gas-phase reaction TiCp2Me2 → TiCp2Me + Me by ωB97M(2)//PBE0-D3(BJ) => enthalpy of bond dissociation at 298 K 189.9 kJ mol⁻¹
gaseous LaH(OMe)2, name: hydridodimethoxolanthanum by ωB97X-D3(BJ) => ZPE 2.339 eV
aqueous reaction H2O + [SiH(OH)(BH3)(SiH3)]⁻ → [Si(OH)2(BH3)(SiH3)]⁻ + H2, 1 mol dm⁻³ in pure water, undissociated forms, no explicit solvent by PBE0-D3(BJ)/SMD//B3LYP-D4 (remark: checked against only a few measurements) => reaction free energy at 25 °C -66.7 kJ mol⁻¹
hexagonal Lu5Si3C [P6_3/mcm], r2SCAN-relaxed structure by r2SCAN => ρλ along the a axis at constant λ 46.1 ×10⁻¹⁶ Ω m², ρ₀λ product along c (constant mean free path approximation) 14.4 ×10⁻¹⁶ Ω m², ρ·λ (constant-MFP model, with ρ taken as 3/Tr σ) 26.6 ×10⁻¹⁶ Ω m²
SiH4 adsorbate on 4H-SiC(0001) with a complete Si–H termination layer, molecular adsorbate, areal density 1.02 nm⁻² by rev-vdW-DF2//r2SCAN+rVV10 (remark: not checked against measurements) => adsorption energy E_ads (negative = exothermic) -0.14 eV
3-atom Au cluster on the Ag(111) surface, most stable cluster geometry obtained, surface reaction not included by r2SCAN+rVV10 (remark: this method missed its lab check) => E_b = [n E_adatom/slab − E_cluster/slab − (n − 1) E_slab]/n 0.17 eV, ΔE for detaching one adatom to infinite separation on the surface 0.38 eV, per-atom energy with the bulk metal as zero 0.54 eV, binding energy per atom relative to free atoms (positive = bound) 3.27 eV
a-In–Ga–Zn–O with cation ratio In:Ga:Zn = 5:1:6, O atom (bonded to 1 Ga and 3 Zn at 1.82 to 2.10 Å), sample 4, generated by quenching, no defect introduced by r2SCAN (remark: such values missed their lab check; a learned potential made the glass) => ¹⁷O QCC (C_Q) 4.07 MHz, electric-field-gradient (EFG) asymmetry η 0.59
gaseous Cu(PH3), name: (phosphine)copper by ωB97M-V//ωB97X-D3(BJ) (remark: not checked against measurements) => IE_v 5.79 eV, ionization energy (adiabatic) 5.73 eV, vertical EA 0.28 eV, AEA to a weakly bound anionic complex of fragments 0.82 eV, VDE (anion optimizes to a loose complex of fragments) 1.21 eV
Pca2_1 HfO2 (100) slab in vacuum (2 cation layers), polar along c, each face carrying 2 H2O per 25 Å² surface cell by r2SCAN+rVV10 (remark: not checked against measurements; sensitive to the arrangement of H; the k-mesh can miss a band edge) => ionization energy averaged over both surfaces 6.35 eV, electron affinity χ (two-surface average) 1.09 eV, calculated E_g (counting any surface states) 5.25 eV
methylated amorphous SiO2 with 2.8 Si-CH3/nm² and 1.4 OH/nm² (model of SiOCH), reaction C4H12NSi* + H2 → C4H13NSi + H* at a full inhibitor layer of bis(dimethylamino)dimethylsilane (bound by SiMe2(NMe2)2 + H* → SiC4H12N* + C2H7N; 0.7 per nm²), in-plane cell area 1.45 nm², pressure of the gas 10 Pa by transition-state theory on rev-vdW-DF2//r2SCAN+rVV10 (remark: r2SCAN+rVV10 missed its lab check on layers' densities and losses; one patch of a glass that a learned potential made; the slab may have a lower form) => Arrhenius activation energy E_a with the adsorbed state as initial state, T = 250 °C 2.44 eV, decadic logarithm of the rate coefficient in s⁻¹ for reaction out of the adsorbed state at 250 °C -13.8, log k_b (base 10, backward reaction, s⁻¹) at 250 °C -0.9, log10 of the reaction probability per surface collision at 250 °C -26.6
adsorbate-free Ir(111), surface Ir atom (bonded to 9 Ir, and to W of the adsorbate; 0.3 Å above the adsorbate-free surface's top heavy atom) beside the adsorbed product of the step WF5* → WF4* + F* (earlier: WF6 dissociates at its bond to F), adsorption density 0.98 nm⁻² by r2SCAN on r2SCAN+rVV10 geometries (remark: the product may have lower forms) => Q_Bader of Ir (ground state) -0.36 e, Q_Bader of Ir (final state, incl. core-hole charge) -0.49 e
rutile TiO2/HfO2 (001) superlattice, 3 and 3 cation planes in turn, stress-free, space group Amm2, the ideal rutile cell's axes a ≤ b, single domain at 0 K and fixed strain by LDA (remark: the same calculation in r2SCAN+rVV10 missed its lab check; functionals give different space groups; the cell is polar, so this may be a frozen ferroelectric's response; undoped rutile TiO2 comes out much too soft) => mean static dielectric constant ε_0 223, static permittivity ε_⊥ perpendicular to the layers 63.1, static relative permittivity along the a axis 303, static relative permittivity along the b axis 303, zero-frequency relative permittivity for E ∥ c 63.1
H-terminated Si(001)-(2×1) with nonrebonded SB steps, reaction SiH2(g) + H* → SiH3* (insertion in a surface bond) at a surface Si atom at a step's edge, 4.73 nm² surface cell by rev-vdW-DF2//r2SCAN+rVV10 (remark: not checked against measurements; a structure isn't fully relaxed) => ΔE_ads before reaction (negative if bound) -1.09 eV, reaction energy relative to the separated reactants -2.58 eV
amorphous indium gallium oxide with an atomic In:Ga ratio of 1:5, O atom (bonded to 1 In and 2 Ga; 3.31 Å from the defect) at an O vacancy holding one H (charge -1; as H on metal; the missing O was bonded to 3 Ga; nearest metals Ga at 1.6 Å, In at 1.8 Å, Ga at 2.1 Å, Ga at 3.1 Å and Ga at 3.4 Å) by r2SCAN (remark: such values missed their lab check; a learned potential made the glass; metals trap two of the electrons, and in HSE06 such forms are almost never as stable as charge +1) => ¹⁷O QCC (C_Q) 4.94 MHz, electric-field-gradient (EFG) asymmetry η 0.80
gas-phase reaction Si(NEtMe)(OMe)3 → Si(NHMe)(OMe)3 + C2H4 by transition-state theory on PBE0-D3(BJ) (remark: not checked against measurements) => common logarithm of the unimolecular rate coefficient in the high-pressure limit (s⁻¹), 200 °C -18.5, common logarithm of the unimolecular rate coefficient in the high-pressure limit (s⁻¹), 300 °C -13.0, common logarithm of the unimolecular rate coefficient in the high-pressure limit (s⁻¹), 400 °C -9.0
gas-phase reaction In(OiPr)3 + H2O → In(OH)(OiPr)2 + iPrOH by transition-state theory on CCSD(T)//PBE0-D3(BJ) (remark: not checked against measurements; the saddle lies below the separated products; the reactants first form a complex; the barrier from the reactants' complex may be much higher) => common logarithm of the pseudo-unimolecular rate constant in s⁻¹ at 300 °C with the co-reactant at 100 Pa 6.7, common logarithm of the pseudo-unimolecular rate constant in s⁻¹ at 400 °C with the co-reactant at 100 Pa 6.1